DFT results

| crystal | case | theory | remark | initial-state Zn 1s binding-energy shift (relative to its element's mean in the defect-free film) [eV] | initial-state Zn 1s binding-energy shift (relative to the same atom without the defect) [eV] |
|---|---|---|---|---|---|
| amorphous phase of InGaZnO<sub>4</sub> (270 K/ps quench) | Zn atom (bonded to 5 O; to 4 O without the defect; 2.60 Å from the defect) at interstitial H (charge -1; as a hydroxyl; nearest metals Ga at 2.5 Å, Zn at 2.6 Å, Ga at 2.6 Å, In at 2.8 Å and Ga at 3.0 Å) | r²SCAN | not checked against measurements; a learned potential made the glass; metals trap two of the electrons, and in HSE06 such forms are almost never as stable as charge +1; includes a lasting rearrangement of the glass; without the cell's charged background, about 0.2 eV higher per unit of positive charge; with the core hole its sign may differ | 0.51 | 0.50 |